compound, case, functional, remark, result
"Sr and Sn co-doped wurtzite AlN (4.17% and 4.17% of cation sites, respectively)", "fully relaxed Al44Sr2Sn2N48 supercell, one special quasi-random structure", r2SCAN+rVV10, -, average QTAIM atomic charge of Al 2.50 e; average QTAIM atomic charge of Sr 1.40 e; average QTAIM atomic charge of Sn 2.05 e; average QTAIM atomic charge of N -2.43 e
wurtzite AlN with In on 8.33% of the cation sites, "stress-free, one quasi-random Al44In4N48 cell", r2SCAN+rVV10, -, average QTAIM atomic charge of Al 2.50 e; average QTAIM atomic charge of In 1.55 e; average QTAIM atomic charge of N -2.42 e
"tetragonal (P42/nmc) HfO2 co-doped with Al on 6.25% and Si on 3.12% of the cation sites, with compensating vacancies on 1.56% of the O sites", "fully relaxed Hf29Al2SiO63 supercell, one special quasi-random structure", r2SCAN+rVV10, "the tetragonal cell is distorted, and is tetragonal only on average", average QTAIM atomic charge of Al 2.59 e; average QTAIM atomic charge of Hf 2.73 e; average QTAIM atomic charge of Si 3.31 e; average QTAIM atomic charge of O -1.39 e
layered hexagonal AlN (layers constrained to be planar) doped with 6.25% Zn on the cation sublattice and charge-compensated by 2.08% vacancies on the N sublattice, "fully relaxed Al45Zn3N47 supercell, one special quasi-random structure", r2SCAN+rVV10, -, average QTAIM atomic charge of Al 2.52 e; average QTAIM atomic charge of Zn 1.12 e; average QTAIM atomic charge of N -2.49 e
layered hexagonal (held flat) AlN with Sc on 27.1% of the cation sites, "stress-free, one quasi-random Al35Sc13N48 cell", r2SCAN+rVV10, -, average QTAIM atomic charge of Al 2.51 e; average QTAIM atomic charge of Sc 1.88 e; average QTAIM atomic charge of N -2.34 e
"B-doped layered hexagonal AlN (16.7% of cation sites, layers held flat)", "wz (0001) in-plane lattice, ε∥ = -2%, 1 SQS, Al40B8N48", r2SCAN+rVV10, -, average QTAIM atomic charge of Al 2.51 e; average QTAIM atomic charge of B 2.30 e; average QTAIM atomic charge of N -2.47 e
zinc blende Al0.75Sc0.25N with Ca on 18.8% of the cation sites and compensating vacancies on 6.25% of the N sites, "stress-free, one quasi-random Al27Sc12Ca9N45 cell", r2SCAN+rVV10, -, average QTAIM atomic charge of Al 2.46 e; average QTAIM atomic charge of Sc 1.84 e; average QTAIM atomic charge of Ca 1.42 e; average QTAIM atomic charge of N -2.25 e
zinc blende AlN doped with 50% Lu on the cation sites, "fully relaxed Al24Lu24N48 supercell, one special quasi-random structure", r2SCAN+rVV10, -, average QTAIM atomic charge of Al 2.47 e; average QTAIM atomic charge of Lu 1.90 e; average QTAIM atomic charge of N -2.19 e
wurtzite-type Al0.67Sc0.33N with lutetium substituted on 8.33% of the cation sites, "fully relaxed Al28Sc16Lu4N48 supercell, one special quasi-random structure", r2SCAN+rVV10, -, average QTAIM atomic charge of Al 2.49 e; average QTAIM atomic charge of Sc 1.88 e; average QTAIM atomic charge of Lu 1.92 e; average QTAIM atomic charge of N -2.24 e
wurtzite-phase Al0.67Sc0.33N in which 2.08% vacancies on the cation sublattice are compensated by 2.08% vacancies on the nitrogen sublattice, "fully relaxed Al31Sc16N47 supercell, one special quasi-random structure", r2SCAN+rVV10, -, average QTAIM atomic charge of Al 2.49 e; average QTAIM atomic charge of Sc 1.89 e; average QTAIM atomic charge of N -2.28 e
zinc blende Al0.67Sc0.33N with Mg on 4.17% of the cation sites and O on 4.17% of the anion sites, "stress-free, one quasi-random Al30Sc16Mg2N46O2 cell", r2SCAN+rVV10, -, average QTAIM atomic charge of Al 2.48 e; average QTAIM atomic charge of Sc 1.87 e; average QTAIM atomic charge of Mg 1.69 e; average QTAIM atomic charge of N -2.27 e; average QTAIM atomic charge of O -1.59 e
B1-phase AlN with In occupying 50% of cation sites, "fully relaxed Al24In24N48 supercell, one special quasi-random structure", r2SCAN+rVV10, -, average QTAIM atomic charge of Al 2.50 e; average QTAIM atomic charge of In 1.68 e; average QTAIM atomic charge of N -2.09 e
"antipolar orthorhombic ZrO2 (Pbca) with 12.5 cat.% Al, 6.25 cat.% Ti and charge-compensating oxygen vacancies (3.12% of O sites)", "fully relaxed Zr26Al4Ti2O62 supercell, one special quasi-random structure", r2SCAN+rVV10, -, average QTAIM atomic charge of Al 2.59 e; average QTAIM atomic charge of Zr 2.69 e; average QTAIM atomic charge of Ti 2.31 e; average QTAIM atomic charge of O -1.37 e
"wurtzite AlN with In on 16.7% of the cation sites, with the dopants filling whole columns along c", "stress-free, Al40In8N48 cell", r2SCAN+rVV10, -, average QTAIM atomic charge of Al 2.50 e; average QTAIM atomic charge of In 1.56 e; average QTAIM atomic charge of N -2.34 e
"B-doped layered hexagonal Al0.67Sc0.33N (16.7% of cation sites, layers held flat)", "wz (0001) in-plane lattice, ε∥ = -2%, 1 SQS, Al24Sc16B8N48", r2SCAN+rVV10, -, average QTAIM atomic charge of Al 2.50 e; average QTAIM atomic charge of Sc 1.87 e; average QTAIM atomic charge of B 2.25 e; average QTAIM atomic charge of N -2.25 e
wurtzite-type Al0.75Sc0.25N with yttrium substituted on 8.33% of the cation sites, "(0001)-oriented film at +3% biaxial strain, single Al32Sc12Y4N48 special quasirandom structure", r2SCAN+rVV10, -, average QTAIM atomic charge of Al 2.49 e; average QTAIM atomic charge of Y 1.98 e; average QTAIM atomic charge of Sc 1.90 e; average QTAIM atomic charge of N -2.30 e